Calculated properties

We ran DFT (r2SCAN) on the (11-20) surface plane of HfTiSi2 in R-3m (7.6 Å film) and found that its work function φ is 4.31 eV.